DFT results

compound, symmetry, case, theory, remark, result
SrPt₂CuSi₂, "P3̄m1, no. 164", "(101̄0) surface, 3.6-Å-thick slab", HSEsol, -, density of states within about 0.2 eV of the Fermi level 0.457 states/eV per atom
Ru2CoNi2Al5, P4/mmm, -, r2SCAN, doubtful, density of states within about 0.2 eV of the Fermi level 0.388 states/eV per atom
Sc₂SbS, "R3m, no. 160", "(112̄0) surface, 9.3-Å-thick slab", LDA, -, density of states within about 0.2 eV of the Fermi level 0.410 states/eV per atom
LaCo₂, "P6/mmm, no. 191", "(112̄0) surface, 5.8-Å-thick slab", AM05, -, density of states within about 0.2 eV of the Fermi level 1.587 states/eV per atom; spin polarisation near the Fermi level -52.06 %; largest spin moment on one atom 1.260 μB
CaPt₂Ga₂, "P4/nmm, no. 129", "(100) surface, 8.2-Å-thick slab", vdW-DF3-opt2, -, density of states within about 0.2 eV of the Fermi level 0.469 states/eV per atom
FeNiCu₂, "P4mm, no. 99", "(110) surface, 7.1-Å-thick slab", PBEsol, -, density of states within about 0.2 eV of the Fermi level 0.789 states/eV per atom; spin polarisation near the Fermi level -50.68 %; largest spin moment on one atom 2.817 μB
Pd₂Ni₃GeSi₃, "Amm2, no. 38", "(010) surface, 21.5-Å-thick slab", HSE06, -, density of states within about 0.2 eV of the Fermi level 0.310 states/eV per atom
HfIn₂, -, "(001)-oriented film, about 13 Å thick, with gallium in place of the outermost indium", rev-vdW-DF2, -, density of states within about 0.2 eV of the Fermi level 0.447 states/eV per atom
CuNiO₂, "C2/m, no. 12", "(100) surface, 7.2-Å-thick slab", PBEsol, -, density of states within about 0.2 eV of the Fermi level 0.368 states/eV per atom; spin polarisation near the Fermi level 31.96 %; largest spin moment on one atom 1.164 μB
CaCuO₂, "Cmmm, no. 65", "(110) surface, 13.5-Å-thick slab", PBEsol, -, density of states within about 0.2 eV of the Fermi level 0.659 states/eV per atom
Ag2ClF2, Fddd, "(001) surface, 4.7 Å film", MS-PBEl, -, density of states within about 0.2 eV of the Fermi level 0.431 states/eV per atom
Au₅Sn₄, "I4/m, no. 87", "(001) surface, 4.1-Å-thick slab", HSE06, -, density of states within about 0.2 eV of the Fermi level 0.404 states/eV per atom
Ti4IrAu, P4/mmm, "(110) surface, 6.4 Å film", LDA, -, density of states within about 0.2 eV of the Fermi level 1.536 states/eV per atom
Cs₂TaBr₆, "Fm3̄m, no. 225", "(110) surface, 11.3-Å-thick slab", SOGGA, -, density of states within about 0.2 eV of the Fermi level 1.245 states/eV per atom
Zr₃Fe₂Cu, -, "(110)-oriented film, about 9 Å thick, with silver in place of the outermost copper", r2SCAN, -, density of states within about 0.2 eV of the Fermi level 0.753 states/eV per atom
Sc₄Ru₃Si, "P4/mmm, no. 123", "(110) surface, 6.9-Å-thick slab", r2SCAN, -, density of states within about 0.2 eV of the Fermi level 0.768 states/eV per atom
Sr2In3Bi2, C2/m, "(110) surface, 9.5 Å film", N12, -, density of states within about 0.2 eV of the Fermi level 0.457 states/eV per atom
Mg₃Y₂Au₄, "P3̄m1, no. 164", "(112̄0) surface, 9.5-Å-thick slab", r2SCAN, doubtful, density of states within about 0.2 eV of the Fermi level 0.561 states/eV per atom
Hf2Ta2C3, R3m, "(11-20) surface, 4.8 Å film", BEEF-vdW, -, density of states within about 0.2 eV of the Fermi level 0.746 states/eV per atom
TaNiSi, "P6̄2m, no. 189", "(101̄0) surface, 15.9-Å-thick slab", HSE06, -, density of states within about 0.2 eV of the Fermi level 0.398 states/eV per atom
Ag₄Cu₃, "I4mm, no. 107", "(100) surface, 4.2-Å-thick slab", r2SCAN+SOC, -, density of states within about 0.2 eV of the Fermi level 0.276 states/eV per atom
Mg2PdAl, P63/mmc, "(0001) surface, 8.6 Å film", mBEEF, -, density of states within about 0.2 eV of the Fermi level 0.317 states/eV per atom
YSc2ZrSb2, I4mm, "(100) surface, 6.2 Å film", LDA, -, density of states within about 0.2 eV of the Fermi level 1.196 states/eV per atom
Cs₂NbBr₂I₄, "C2/m, no. 12", "(001) surface, 13.1-Å-thick slab", PBEsol, -, density of states within about 0.2 eV of the Fermi level 1.074 states/eV per atom